DFT results

## monoclinic LuPd3Au intermetallic in Cm, No. 8
HSE results
remark: doubtful: it includes the strain energy of another functional's geometry
E_form: -0.8 eV/atom